Computed values

crystal & space group & method & result \\
\hline
cobaltoblödite (Na$_{2}$Co(SO$_{4}$)$_{2}$·4H$_{2}$O) & - & r²SCAN+U & C46 -3.2 GPa \\
Zr$_{4}$RuCu & Cmmm & r²SCAN & C44 62.8 GPa; C55 57.1 GPa; C66 68.2 GPa \\
CsSbCl$_{4}$ & C2/m & r²SCAN+rVV10 & C44 8.2 GPa; C55 8.5 GPa; C66 5.0 GPa; C15 -0.2 GPa; C25 -0.7 GPa; C35 -1.6 GPa \\
BaZnGa$_{2}$Sn & Imm2 & r²SCAN & C11 74.0 GPa; C12 38.0 GPa; C13 34.1 GPa; C22 73.7 GPa; C23 36.8 GPa; C33 92.4 GPa \\
HgAsP & Cm & r²SCAN+rVV10 & C11 48.6 GPa; C12 15.2 GPa; C13 41.7 GPa; C22 128 GPa; C23 31.1 GPa; C33 102 GPa \\
Co$_{2}$GaAl & P4/mmm & r²SCAN & C11 353 GPa; C12 72.9 GPa; C13 122 GPa; C33 249 GPa; C44 142 GPa; C66 102 GPa \\
Y$_{2}$NiAuAl$_{6}$ & P4mm & r²SCAN & C11 160 GPa; C12 52.6 GPa; C13 78.8 GPa; C33 148 GPa; C44 51.8 GPa; C66 59.3 GPa \\
LaAuZn & Pnma & r²SCAN & C44 29.8 GPa; C55 14.7 GPa; C66 17.0 GPa \\
C$_{10}$H$_{9}$Cl$_{2}$HgN$_{3}$ & P$\bar{1}$ & r²SCAN+rVV10 & C44 3.3 GPa; C55 7.7 GPa; C66 4.4 GPa; C14 1.4 GPa; C15 -0.4 GPa; C16 0.5 GPa \\
YRhPt4 & Cmmm & r²SCAN & C44 77.9 GPa; C55 72.4 GPa; C66 79.9 GPa \\
MgFe3C & R-3m & r²SCAN & C11 271 GPa; C12 80.5 GPa; C13 82.4 GPa; C33 226 GPa; C44 91.6 GPa; C14 19.0 GPa \\
NiPdAs & P$\bar{6}$2m & r²SCAN & C11 213 GPa; C12 138 GPa; C13 144 GPa; C33 209 GPa; C44 16.7 GPa \\